{"formula": "clean (110)-oriented InAs surface", "case": "reaction Sb(CH3)3(g) → Sb(CH3)2* + CH3* (dissociative adsorption; Sb(CH3)2 goes to the As atom and CH3 to the In atom) at two bonded surface atoms (bare In and bare As), 1.57 nm² cell", "xc": "r2SCAN+rVV10", "Sb–As distance for the bond formed in the reaction, in the product [Å]": 2.63, "C–In distance for the bond formed in the reaction, in the product [Å]": 2.18}